rev-vdW-DF2 gives hydrogen adatom on the Rh(211) surface precovered with 2.2 hfac per nm² (1.78 nm² cell, hfac: hexafluoroacetylacetonate) (remark: the layer rearranges into a lower form than its reference; the search may have missed a lower arrangement of the layer) a shortest H–Rh bond length between adsorbate and surface of 1.71 angstrom.